DFT results

Formula  Symmetry  Method  Surface energy [J/m2]
(0 3 1) N₁₃O₁₇Ti₁₈ surface  Amm2  r²SCAN  1.0
(1 1 0) Mg₉Sb₂Te₆ surface  P4̄2m  r2SCAN+rVV10  0.5